Computed values

## alpha-trisilicon tetranitride in P31c, No. 159, zinc incorporated on the silicon sublattice (ZnSi), Wyckoff position 6c, coordinated by 4 N at an average distance of 1.73 Å
DD-RSH-CAM results
remark: this charge state isn't settled
nearest-neighbor Zn-N distance (charge state 0): 1.89 Å
Zn displacement from the ideal lattice site, charge state 0: 0.04 Å
nearest-neighbor Zn-N distance (charge state -1): 1.90 Å
Zn displacement from the ideal lattice site, charge state -1: 0.07 Å
nearest-neighbor Zn-N distance (charge state -2): 1.93 Å
Zn displacement from the ideal lattice site, charge state -2: 0.04 Å